1. inverse Heusler Fe2CoGa: DFT (r2SCAN) d(log moment)/d(log volume) 0.80, modulus of hydrostatic compression 171 GPa
2. C6H4BrNO2Pb (space group C2/c): r²SCAN+rVV10 conduction-band effective mass 10.00 m_e
3. C34H22N2S6 (space group P-1): r²SCAN+rVV10 electron density-of-states effective mass 5.2 m_e, 300 K effective density of conduction-band states N_C 3e+20 per cm³, energy difference between the first and second conduction bands 1.84 eV, hole effective mass 2.5 m_e, density of states effective mass of holes 2.9 m_e, hole effective density of states (Nv) at 300 K 1.3e+20 per cm³
4. La2ZnGa3 (space group Fmmm): DFT (r2SCAN) plasma energy ħω_p 2.78 eV, RMS Fermi velocity 3.66 ×10⁵ m/s, ρ_0λ product 26.2 ×10⁻¹⁶ Ω m², minimum plasma energy ħω_p 2.34 eV, ħω_p (max) 3.11 eV, resistivity × MFP along the best axis 21.4 ×10⁻¹⁶ Ω m²
5. Ba3CaSn2 (space group Ibam): DFT (r2SCAN) ΔE(VB1–VB2) 0.00 eV
6. K3IrF8 (space group I4/mmm): DFT (r2SCAN) volume per atom 15.7 Å³ per atom
7. Ho2ReB6 (space group Pbam): DFT (r2SCAN) shortest B–B distance 1.73 Å, minimum rhenium–boron bond distance d_min 2.35 Å, minimum holmium–boron bond distance d_min 2.59 Å
8. Pd8AlP2 (space group C2/m): DFT (r2SCAN) partial DOS of Pd 4d states at E_F per eV and Pd atom 0.22, partial DOS of Al 3p states at E_F per eV and Al atom 0.33, partial DOS of P 3p states at E_F per eV and P atom 0.37
9. Rb3Sc2CrTe6 (space group C2/m): r²SCAN+rVV10 distance to the convex hull 18 meV atom⁻¹, atomization energy per atom 3.70 eV atom⁻¹, density ρ 4.94 g cm⁻³, formation enthalpy with spin-orbit coupling -1.222 eV atom⁻¹
10. RbKAgF6 (space group Cm): hybrid DFT (HSE06) calculated band gap E_g 2.14 eV
11. C14H15Br2NO (space group P-1): r²SCAN+rVV10 m_e* (23° from [100]) 2.5 m_e, m_e* along [1−10] 4.2 m_e
12. Cd3SeF4 (space group Cc): hybrid DFT (HSE06) calculated band gap E_g 2.87 eV
13. RbAg2F4 (space group C2/c): DFT (r2SCAN) electric field gradient (EFG) V_zz at rubidium nuclei 4.01 ×10²¹ V/m², quadrupole asymmetry parameter for rubidium 0.59, unsigned quadrupole coupling constant (QCC) of Rb 12.9 MHz, highest ν_NQR(Rb) 6.84 MHz
14. RbNa2PuBr6 (space group R3): r²SCAN+rVV10 modulus of the Pu atomic spin moment with SO coupling 4.64 Bohr magnetons, total spin magnetic moment with spin-orbit coupling 4.86 μB per formula unit
15. SrCoRuAs2 (space group I-4m2): DFT (r2SCAN) CIELAB lightness 73, CIE a* -1, b* coordinate in CIELAB colour space 9, C*_ab 9
16. Sn2PSe (space group R-3m): DFT (r2SCAN) DOS-weighted average of E − E_F over occupied Se 4p states -3.39 eV
17. Ta2VPtN (space group P4/mmm): DFT (r2SCAN) volume per atom 14.0 Å³ per atom
18. Sr3AgBiO6 (space group R-3c): hybrid DFT (HSE06) calculated band gap E_g 2.59 eV
19. Sc2MnFeGe2C (space group Cm): DFT (r2SCAN) mean atoms-in-molecules (AIM) charge on Sc 1.63 e, mean atoms-in-molecules (AIM) charge on Mn 0.41 e, mean atoms-in-molecules (AIM) charge on Fe 0.14 e, mean atoms-in-molecules (AIM) charge on Ge -1.03 e, mean atoms-in-molecules (AIM) charge on C -1.75 e
20. CaS2O7 (space group P-1): DFT (r2SCAN) electron density-of-states effective mass 0.68 m_e, 300 K effective density of conduction-band states N_C 1.4e+19 per cm³, energy difference between the first and second conduction bands 0.82 eV, hole effective mass 27 m_e, density of states effective mass of holes 17 m_e, hole effective density of states (Nv) at 300 K 1.7e+21 per cm³
21. CoMn2Ti3(PO4)6 (space group P1): r²SCAN+U shifted to the HSE06 gap n(589 nm) at 55° from the a axis 1.88, 589 nm refractive index along an indicatrix axis inclined at 55° to b 1.89, n(589 nm) at 34° from c 1.92
22. Fe5Pt6Al (space group Cmmm): DFT (r2SCAN) mean atoms-in-molecules (AIM) charge on Fe 0.76 e, mean atoms-in-molecules (AIM) charge on Pt -0.99 e, mean atoms-in-molecules (AIM) charge on Al 2.13 e
23. Ba4PdI4 (space group C2/m): r²SCAN+rVV10 minimum barium–palladium bond distance d_min 2.95 Å, minimum barium–iodine bond distance d_min 3.50 Å
24. CaLa5P6 (space group C2/m): r²SCAN+rVV10 reflectivity at 450 nm 27 %, reflectivity at 550 nm 27 %, reflectivity at 633 nm 28 %, reflectivity at 650 nm 28 %
25. Hf2TiIrAu2Al3 (space group Amm2): DFT (r2SCAN) DOS at the Fermi level (SOC included) 0.49 per eV per atom
26. Pd7P2Te (space group I4/mmm): DFT (r2SCAN) interband imaginary permittivity ε″ at 0.5 eV 73, interband imaginary permittivity ε″ at 0.75 eV 52, interband imaginary permittivity ε″ at 1 eV 45, interband imaginary permittivity ε″ at 1.25 eV 23, interband imaginary permittivity ε″ at 1.5 eV 15, interband imaginary permittivity ε″ at 2 eV 12
27. Rb4Br3Cl (space group Pm-3m): r²SCAN+rVV10 distance to the convex hull 11 meV atom⁻¹, atomization energy per atom 3.18 eV atom⁻¹, density ρ 3.29 g cm⁻³
28. NbVMn2 (space group P4/mmm): DFT (r2SCAN) reflectivity at 450 nm 49 %, reflectivity at 550 nm 47 %, reflectivity at 633 nm 48 %, reflectivity at 650 nm 48 %
29. YTaC2 (space group Pnma): DFT (r2SCAN) plasma energy ħω_p 2.81 eV, RMS Fermi velocity 4.13 ×10⁵ m/s, ρ_0λ product 27.5 ×10⁻¹⁶ Ω m², minimum plasma energy ħω_p 2.30 eV, ħω_p (max) 3.52 eV, resistivity × MFP along the best axis 19.6 ×10⁻¹⁶ Ω m²
30. Sc2ZrNbO (space group P4/mmm): DFT (r2SCAN) hyperbolic spectral bandwidth Δ(ħω) 0.00 eV, avg. Im ε_inter for λ from 800 to 2500 nm 37
31. Zr6Co16Si7 G phase: DFT (r2SCAN) Bader volume averaged over Zr sites 14.1 Å3, Bader volume averaged over Co sites 12.2 Å3, Bader volume averaged over Si sites 12.7 Å3
32. SrCa2Au4 (space group Immm): DFT (r2SCAN) unscreened Drude ħω_p 4.11 eV, minimum Drude plasma frequency over polarization directions 3.73 eV, lowest plasmon energy ħω_pl 7.66 eV, −Re(ε)/Im(ε) at a wavelength of 633 nm 0.35, solar-weighted absorptance of an optically thick sample 44 %, daylight transmittance of a 10 nm film 36 %